First-principles data

| crystal | symmetry | method | remark | energy of formation [eV/atom] |
|---|---|---|---|---|
| Ca3OSi | Imma | N12 | doubtful: it includes the strain energy of another functional's geometry | -1.38 |
| AuCa2Co3 | R-3m | hybrid DFT (HSE06) | doubtful | -0.23 |
| Sn4Zr5 | P6_3/mcm | DFT-PBEsol | - | -0.69 |
| Cl6In2RbY | R3 | vdW-DF-cx | doubtful: it includes the strain energy of another functional's geometry | -1.87 |